{"compound": "LaYCu2O2Se2", "space_group": "Pmma", "system": "(001) facet, slab: large", "method": "the study of adsorption in HSE06 (starting from r2SCAN's structures)", "CO adsorption energy (HSE06) [eV]": -0.73}